Simulation summary

At the r2SCAN+DMFT at 600 K with a fixed double counting, paramagnetic, with an assumed rate for phonons level, Ho₂MgFe₃ (space group R3̄m, #166) shows a resistivity at 600 K by DMFT of 107 μΩ cm.

According to DFT-r2SCAN, Hf₂CuSi₄(061) surface (space group Cmcm, #63) has a surface energy of 1.69 J/m2.

According to r2SCAN+rVV10, the (001) surface of DySF (space group P4/nmm) (remark: 4f levels left out) has an ionization energy of 6.93 eV.

According to DFT-r2SCAN, ordered MgSe₀.₅S₀.₅ (space group P4̄m2, #115) has a Debye mean of the sound speeds of 2.96 km/s, a highest sound speed in any direction of 5.85 km/s, a lowest sound speed in any direction of 1.98 km/s, an acoustic impedance of a polycrystal of 14.8 MRayl and a least lattice thermal conductivity at 300 K by Cahill's model of 0.65 W/(m K).

According to DFT-HSE06, CuGa₃As₂Te₂ (space group P4̄m2, #115) has a calculated band gap of 0.92 eV.

At the r2SCAN+rVV10 level, Na2MnSnS4 (space group C2) shows a largest atomic moment of 4.19 μB, a magnetisation of 0.00 T and a lead of parallel spins over the best other order of -17 meV per magnetic atom.

At the DFT-HSE06 level, Zn₂GeSiP₄ (space group I4̄, #82) shows a lattice thermal conductivity in its best direction at 300 K by the Boltzmann equation in HSE06 of 30.08 W/(m K).

At the DFT-r2SCAN level, CdGe₂O₅ (space group P1̄, #2) shows an electronic permittivity of 3.88, a lowest optical vibration at Γ of 69 cm⁻¹, a highest vibration at Γ, with the longitudinal shift of 869 cm⁻¹ and a mean frequency of the polar vibrations of 154 cm⁻¹.